DFT results

[HSE06] cubic indium sesquioxide, Cr_{In} defect, charge 0, spin 3/2, on the In site with 6 O at a mean 2.18 Å, about S6 symmetry, nucleus: In with 6 O at 2.13 to 2.23 Å, 3.31 Å from the atom with the most spin, mean of 6 alike (remark: the isotropic part lacks core polarization): isotropic hyperfine coupling constant a_iso for ¹¹⁵In = 37.4 MHz, axial component of the ¹¹⁵In hyperfine tensor, (A∥ − a_iso)/2 = 1.07 MHz
[r²SCAN on HSE06 geometries] monoclinic indium gallium zinc oxide (#10), (Vac_{Zn}–Vac_{Zn}) defect complex, Ga and Zn ordered in rows, charge -1, spin 1/2, about C1 symmetry, nucleus: In with 6 O at 2.07 to 2.30 Å, 3.9 Å from the atom with the most spin (remark: the isotropic part lacks core polarization): isotropic hyperfine coupling constant a_iso for ¹¹⁵In = -6.76 MHz, axial component of the ¹¹⁵In hyperfine tensor, (A∥ − a_iso)/2 = 0.23 MHz